Task: estimate the r2SCAN+rVV10 result for the reaction Sn-O + H2O → Sn-OH + H-O of one molecule with one Sn-O bond in SnO2 glass (at one 2.05 Å bond picked for a low transition state, with the attacked Sn bonded to 5 O, and the leaving O to 3 Sn at angles of 106° and 126° to the bond, in the product) (remark: a learned potential made the glass; other bonds change too; the attacked bond doesn't fully break).
Answer: distance from the attacked Sn to the leaving O 2.29 Å, distance from the attacked Sn to the molecule's O 2.23 Å, distance from the molecule's O to the transferred H 1.91 Å and distance from the leaving O to the transferred H 0.98 Å